crystal & system & theory & remark & Bader charge on the attacked Si atom [e] & q$_{Bader}$(leaving Si) [e] \\
\hline
a-Si:H (10% H, H$_{12}$Si$_{108}$ cell) & reaction Si-Si + H2S → Si-SH + H-Si of one molecule with one Si-Si bond, at one 2.36 Å bond picked as typical, with the attacked Si bonded to 4 Si, and the leaving Si to 4 Si at angles of 88°, 102° and 111° to the bond, before the molecule comes & r2SCAN+rVV10 & a learned potential made the glass & 0.00 & 0.04 \\